DFT results

non-crystalline In-Zn oxide of metal composition In:Zn = 2:1, O atom (bonded to 3 In and 1 Zn; 2.74 Å from the defect) at an O vacancy (charge +2; the missing O was bonded to 2 In and 1 Zn; nearest metals Zn at 1.5 Å, In at 2.1 Å, Zn at 2.7 Å, In at 2.9 Å and Zn at 3.1 Å) by DFT-r2SCAN (remark: such values missed their lab check; a learned potential made the glass) => NQCC C_Q for ¹⁷O -2.88 MHz, quadrupolar asymmetry 0.61
In$_2$O$_3$ (amorphous), O atom (bonded to 3 In; 3.87 Å from the defect) at interstitial H (charge -1; as a hydroxyl; nearest metals In at 2.6 Å, In at 2.7 Å, In at 2.7 Å, In at 2.9 Å and In at 2.9 Å) by DFT-r2SCAN (remark: such values missed their lab check; a learned potential made the glass; metals trap two of the electrons, and in HSE06 such forms are almost never as stable as charge +1; includes a lasting rearrangement of the glass) => NQCC C_Q for ¹⁷O 4.82 MHz, quadrupolar asymmetry 0.82
amorphous indium gallium zinc oxide with an atomic ratio of In:Ga:Zn = 2:1:2, O atom (bonded to 2 In and 2 Zn at 2.04 to 2.13 Å), defect-free, quenched sample 5 by DFT-r2SCAN (remark: such values missed their lab check; a learned potential made the glass) => NQCC C_Q for ¹⁷O -2.41 MHz, quadrupolar asymmetry 0.45
amorphous In-Ga-Zn oxide (In:Ga:Zn = 1:4:1), O atom (bonded to 3 Ga; 3.53 Å from the defect) at an O vacancy (charge 0; the missing O was bonded to 2 Ga and 1 Zn; nearest metals Ga at 1.5 Å, Ga at 1.6 Å, Zn at 2.7 Å, Ga at 3.0 Å and Ga at 3.5 Å) by HSE06 on r2SCAN geometries (remark: such values missed their lab check; a learned potential made the glass) => NQCC C_Q for ¹⁷O 6.41 MHz
amorphous Ga2O3, O atom (bonded to 3 Ga at 1.79 to 1.99 Å) (the higher in coupling of 2 such), defect-free, quenched sample 6 by DFT-r2SCAN (remark: such values missed their lab check; a learned potential made the glass) => NQCC C_Q for ¹⁷O 5.70 MHz, quadrupolar asymmetry 0.62
amorphous indium gallium zinc oxide with an atomic ratio of In:Ga:Zn = 2:1:1, O atom (bonded to 1 In and 2 Ga; to 2 In and 2 Ga without the defect; 2.92 Å from the defect) at an O vacancy (charge +2; the missing O was bonded to 2 Ga and 1 Zn; nearest metals Ga at 1.8 Å, Zn at 1.9 Å, Ga at 2.7 Å, Ga at 2.7 Å and Ga at 3.4 Å) by LAK on r2SCAN geometries (remark: such values missed their lab check; a learned potential made the glass) => NQCC C_Q for ¹⁷O -3.01 MHz
non-crystalline Ga-Zn oxide of metal composition Ga:Zn = 1:1, O atom (bonded to 1 Ga and 3 Zn; 2.93 Å from the defect) at an O vacancy with one H 2.8 Å away (charge -1; as H on metal; the missing O was bonded to 2 Ga and 1 Zn; the metals nearest to the vacant site are Ga at 1.5 Å, Zn at 1.9 Å, Ga at 2.1 Å, Zn at 3.3 Å and Ga at 3.4 Å) by DFT-r2SCAN (remark: such values missed their lab check; a learned potential made the glass; metals trap two of the electrons; the sign means little, as η is near 1) => NQCC C_Q for ¹⁷O -3.10 MHz, quadrupolar asymmetry 0.92
amorphous indium gallium zinc oxide with an atomic ratio of In:Ga:Zn = 4:1:1, O atom (bonded to 4 In; 3.43 Å from the defect) at an O vacancy with one H 3.2 Å away (charge -1; as H on metal; the missing O was bonded to 2 In, 1 Ga and 1 Zn; the metals nearest to the vacant site are Ga at 1.5 Å, In at 1.9 Å, In at 2.1 Å, Ga at 3.7 Å and In at 3.8 Å) by DFT-r2SCAN (remark: such values missed their lab check; a learned potential made the glass; it may ionize in a larger cell; metals trap two of the electrons, and in HSE06 such forms are almost never as stable as charge +1; includes a lasting rearrangement of the glass) => NQCC C_Q for ¹⁷O -2.44 MHz, quadrupolar asymmetry 0.25
non-crystalline In-Zn oxide of metal composition In:Zn = 1:3, O atom (bonded to 2 In and 2 Zn; 3.24 Å from the defect) at an O vacancy holding one H (charge -1; as H on metal; the missing O was bonded to 3 In and 1 Zn; nearest metals Zn at 1.8 Å, In at 1.9 Å, Zn at 2.0 Å, In at 2.8 Å and In at 3.7 Å) by HSE06 on r2SCAN geometries (remark: such values missed their lab check; a learned potential made the glass; it may ionize in a larger cell; metals trap two of the electrons, and in HSE06 such forms are almost never as stable as charge +1; includes a lasting rearrangement of the glass) => NQCC C_Q for ¹⁷O 2.17 MHz
non-crystalline In-Ga oxide of metal composition In:Ga = 2:1, O atom (bonded to 3 In at 2.05 to 2.14 Å), defect-free, quenched sample 7 by HSE06 on r2SCAN geometries (remark: such values missed their lab check; a learned potential made the glass) => NQCC C_Q for ¹⁷O 5.11 MHz
amorphous indium gallium zinc oxide with an atomic ratio of In:Ga:Zn = 1:2:1, O atom (bonded to 2 Ga and 1 Zn; 2.84 Å from the defect) at an O vacancy (charge 0; the missing O was bonded to 1 In, 1 Ga and 1 Zn; nearest metals Ga at 1.7 Å, In at 1.8 Å, Zn at 1.9 Å, Ga at 3.7 Å and In at 4.0 Å) by HSE06 on r2SCAN geometries (remark: such values missed their lab check; a learned potential made the glass) => NQCC C_Q for ¹⁷O -6.55 MHz
non-crystalline In-Zn oxide of metal composition In:Zn = 1:1, O atom (bonded to 2 In and 2 Zn; 3.76 Å from the defect) at an O vacancy (charge +2; the missing O was bonded to 1 In and 2 Zn; nearest metals Zn at 2.0 Å, Zn at 2.1 Å, In at 2.2 Å, Zn at 3.4 Å and Zn at 3.6 Å) by HSE06 on r2SCAN geometries (remark: such values missed their lab check; a learned potential made the glass) => NQCC C_Q for ¹⁷O 2.55 MHz
non-crystalline Ga-Zn oxide of metal composition Ga:Zn = 2:1, O atom (bonded to 2 Ga and 1 Zn; 2.16 Å from the defect) at an O vacancy with one H 3.6 Å away (charge -1; as H on metal; the missing O was bonded to 2 Ga and 1 Zn; the metals nearest to the vacant site are Ga at 1.5 Å, Ga at 1.6 Å, Zn at 2.1 Å, Ga at 3.2 Å and Ga at 3.2 Å) by LAK on r2SCAN geometries (remark: such values missed their lab check; a learned potential made the glass; metals trap two of the electrons; includes a lasting rearrangement of the glass; the sign means little, as η is near 1) => NQCC C_Q for ¹⁷O -3.68 MHz
non-crystalline In-Ga oxide of metal composition In:Ga = 3:1, O atom (bonded to 4 In; 3.17 Å from the defect) at an O vacancy with one H 2.6 Å away (charge -1; as H on metal; the missing O was bonded to 3 In; the metals nearest to the vacant site are In at 1.6 Å, In at 2.2 Å, In at 2.5 Å, In at 2.8 Å and Ga at 3.0 Å) by DFT-r2SCAN (remark: such values missed their lab check; a learned potential made the glass; it may ionize in a larger cell; metals trap two of the electrons, and in HSE06 such forms are almost never as stable as charge +1) => NQCC C_Q for ¹⁷O 3.58 MHz, quadrupolar asymmetry 0.48
amorphous indium gallium zinc oxide with an atomic ratio of In:Ga:Zn = 3:1:1, O atom (bonded to 4 In; 2.70 Å from the defect) at interstitial H (charge +1; as a hydroxyl; nearest metals In at 2.4 Å, Zn at 2.6 Å, In at 2.6 Å, In at 2.9 Å and Ga at 3.0 Å) by LAK on r2SCAN geometries (remark: such values missed their lab check; a learned potential made the glass) => NQCC C_Q for ¹⁷O -1.78 MHz
amorphous Ga-Zn oxide (Ga:Zn = 5:1), O atom (bonded to 3 Ga at 1.83 to 1.95 Å), defect-free, quenched sample 6 by HSE06 on r2SCAN geometries (remark: such values missed their lab check; a learned potential made the glass) => NQCC C_Q for ¹⁷O 5.63 MHz
non-crystalline Ga-Zn oxide of metal composition Ga:Zn = 1:2, O atom (bonded to 4 Zn at 1.94 to 2.23 Å), defect-free, quenched sample 4 by HSE06 on r2SCAN geometries (remark: such values missed their lab check; a learned potential made the glass; the sign means little, as η is near 1) => NQCC C_Q for ¹⁷O 0.67 MHz
non-crystalline In-Zn oxide of metal composition In:Zn = 5:1, O atom (bonded to 2 In and 1 Zn; to 3 In and 1 Zn without the defect; 3.43 Å from the defect) at an O vacancy holding one H (charge -1; as H on metal; the missing O was bonded to 4 In; nearest metals In at 2.0 Å, In at 2.2 Å, In at 2.3 Å, In at 2.4 Å and Zn at 3.3 Å) by HSE06 on r2SCAN geometries (remark: such values missed their lab check; a learned potential made the glass; it may ionize in a larger cell; metals trap two of the electrons, and in HSE06 such forms are almost never as stable as charge +1) => NQCC C_Q for ¹⁷O 4.41 MHz
amorphous In-Ga oxide (In:Ga = 1:2), O atom (neighbours Ga at 1.86 Å (which has 4 O), In at 2.09 Å (5 O), In at 2.18 Å (4 O); 2.62 Å from the defect) at an O vacancy holding one H (charge -1; as H on metal; the missing O was bonded to 2 In and 1 Ga; nearest metals In at 1.6 Å, Ga at 1.8 Å, In at 2.5 Å, Ga at 3.1 Å and Ga at 3.3 Å) by LAK on r2SCAN geometries (remark: such values missed their lab check; a learned potential made the glass; metals trap two of the electrons, and in HSE06 such forms are almost never as stable as charge +1) => NQCC C_Q for ¹⁷O 3.98 MHz, quadrupolar asymmetry 0.74
amorphous In-Ga-Zn oxide (In:Ga:Zn = 2:3:1), O atom (bonded to 2 In, 1 Ga and 1 Zn; 3.35 Å from the defect) at interstitial H (charge +1; as a hydroxyl; nearest metals Zn at 2.5 Å, In at 2.7 Å, Zn at 2.7 Å, In at 2.8 Å and Ga at 3.1 Å) by DFT-r2SCAN (remark: such values missed their lab check; a learned potential made the glass; includes a lasting rearrangement of the glass) => NQCC C_Q for ¹⁷O 1.58 MHz, quadrupolar asymmetry 0.26
amorphous indium gallium zinc oxide with an atomic ratio of In:Ga:Zn = 1:3:6, O atom (bonded to 1 In and 3 Zn at 1.94 to 2.36 Å), defect-free, quenched sample 8 by DFT-r2SCAN (remark: such values missed their lab check; a learned potential made the glass) => NQCC C_Q for ¹⁷O -2.79 MHz, quadrupolar asymmetry 0.13
amorphous indium gallium zinc oxide with an atomic ratio of In:Ga:Zn = 2:1:3, O atom (bonded to 1 In and 2 Zn; to 2 In and 2 Zn without the defect; 3.11 Å from the defect) at an O vacancy with two H 3.6 and 3.9 Å away (charge +2; as one H on metal and a hydroxyl; the missing O was bonded to 1 In and 3 Zn; the metals nearest to the vacant site are Zn at 1.7 Å, Zn at 2.2 Å, Zn at 2.2 Å, In at 2.5 Å and Zn at 3.0 Å) by DFT-r2SCAN (remark: such values missed their lab check; a learned potential made the glass) => NQCC C_Q for ¹⁷O -3.70 MHz, quadrupolar asymmetry 0.85
amorphous indium gallium zinc oxide with an atomic ratio of In:Ga:Zn = 1:3:2, O atom (bonded to 1 In, 1 Ga and 1 Zn; 2.85 Å from the defect) at interstitial H (charge -1; as H on metal; nearest metals In at 1.8 Å, In at 2.3 Å, Ga at 2.4 Å, Ga at 2.7 Å and Ga at 3.1 Å) by DFT-r2SCAN (remark: such values missed their lab check; a learned potential made the glass; usually not the lowest form at this charge; includes a lasting rearrangement of the glass) => NQCC C_Q for ¹⁷O 4.05 MHz, quadrupolar asymmetry 0.65
non-crystalline In-Ga oxide of metal composition In:Ga = 1:1, O atom (bonded to 3 In; 3.34 Å from the defect) at an O vacancy holding one H (charge -1; as H on metal; the missing O was bonded to 2 In and 1 Ga; nearest metals Ga at 1.9 Å, In at 2.3 Å, In at 2.5 Å, In at 3.6 Å and Ga at 3.7 Å) by HSE06 on r2SCAN geometries (remark: such values missed their lab check; a learned potential made the glass; it may ionize in a larger cell; metals trap two of the electrons, and in HSE06 such forms are almost never as stable as charge +1) => NQCC C_Q for ¹⁷O 6.06 MHz
amorphous In-Ga-Zn oxide (In:Ga:Zn = 1:1:2), O atom (bonded to 1 Ga and 3 Zn at 1.83 to 2.05 Å), defect-free, quenched sample 7 by DFT-r2SCAN (remark: such values missed their lab check; a learned potential made the glass) => NQCC C_Q for ¹⁷O -1.89 MHz, quadrupolar asymmetry 0.47
non-crystalline In-Zn oxide of metal composition In:Zn = 1:2, O atom (bonded to 1 In and 3 Zn at 1.95 to 2.13 Å), defect-free, quenched sample 6 by HSE06 on r2SCAN geometries (remark: such values missed their lab check; a learned potential made the glass) => NQCC C_Q for ¹⁷O -3.33 MHz
non-crystalline Ga-Zn oxide of metal composition Ga:Zn = 1:5, O atom (bonded to 1 Ga and 3 Zn at 1.87 to 2.04 Å), defect-free, quenched sample 7 by HSE06 on r2SCAN geometries (remark: such values missed their lab check; a learned potential made the glass; the sign means little, as η is near 1) => NQCC C_Q for ¹⁷O -1.82 MHz
non-crystalline In-Ga oxide of metal composition In:Ga = 1:5, O atom (bonded to 1 In and 2 Ga; 3.17 Å from the defect) at an O vacancy holding two H (charge 0; as two H on metals; the missing O was bonded to 1 In and 2 Ga; nearest metals Ga at 2.0 Å, In at 2.0 Å, Ga at 2.4 Å, Ga at 3.0 Å and Ga at 3.2 Å) by HSE06 on r2SCAN geometries (remark: such values missed their lab check; a learned potential made the glass) => NQCC C_Q for ¹⁷O 3.12 MHz
amorphous indium gallium zinc oxide with an atomic ratio of In:Ga:Zn = 5:1:3, O atom (bonded to 1 In, 1 Ga and 1 Zn at 1.84 to 2.33 Å), defect-free, quenched sample 5 by HSE06 on r2SCAN geometries (remark: such values missed their lab check; a learned potential made the glass) => NQCC C_Q for ¹⁷O 4.09 MHz
InGaZnO$_4$ (amorphous), O atom (bonded to 2 Ga and 1 Zn; 2.40 Å from the defect) at an O vacancy holding one H (charge -1; as H on metal; the missing O was bonded to 1 In, 1 Ga and 1 Zn; nearest metals Ga at 1.7 Å, Zn at 1.7 Å, In at 2.4 Å, Ga at 2.6 Å and In at 2.9 Å) by DFT-r2SCAN (remark: such values missed their lab check; a learned potential made the glass; it may ionize in a larger cell; metals trap two of the electrons, and in HSE06 such forms are almost never as stable as charge +1) => NQCC C_Q for ¹⁷O 5.26 MHz, quadrupolar asymmetry 0.10
amorphous In-Ga-Zn oxide (In:Ga:Zn = 1:1:4), O atom (bonded to 1 In, 1 Ga and 1 Zn; 2.60 Å from the defect) at an O vacancy (charge +2; the missing O was bonded to 1 In and 3 Zn; nearest metals Zn at 1.8 Å, Zn at 2.0 Å, Zn at 2.2 Å, In at 2.4 Å and Ga at 3.5 Å) by DFT-r2SCAN (remark: such values missed their lab check; a learned potential made the glass) => NQCC C_Q for ¹⁷O 4.96 MHz, quadrupolar asymmetry 0.44
amorphous indium gallium zinc oxide with an atomic ratio of In:Ga:Zn = 3:2:1, O atom (bonded to 1 In, 2 Ga and 1 Zn; 3.54 Å from the defect) at interstitial H (charge -1; as a hydroxyl; nearest metals Ga at 2.3 Å, Ga at 2.5 Å, In at 2.6 Å, In at 3.1 Å and In at 3.2 Å) by DFT-r2SCAN (remark: such values missed their lab check; a learned potential made the glass; metals trap two of the electrons, and in HSE06 such forms are almost never as stable as charge +1; includes a lasting rearrangement of the glass) => NQCC C_Q for ¹⁷O 2.78 MHz, quadrupolar asymmetry 0.06